* amorphous InGaZnO4 of low density (5.24 g/cm³), Ga atom (neighbours O at 1.82, 1.83, 1.87 and 1.97 Å; nearest metal Ga at 2.98 Å; 4.3 Å from the defect) at an O vacancy (charge +1; the missing O was bonded to 1 In and 3 Zn; nearest metals In at 1.9 Å, Zn at 2.3 Å, Zn at 2.3 Å, Zn at 2.5 Å and Ga at 3.8 Å): r²SCAN (remark: a learned potential made the glass; this form is never the stable one in HSE06) s contribution to the local spin moment in the PAW sphere 0.003 electrons, p-orbital spin population in the atom's PAW sphere 0.001 electrons, on-site d spin population (PAW sphere) 0.001 electrons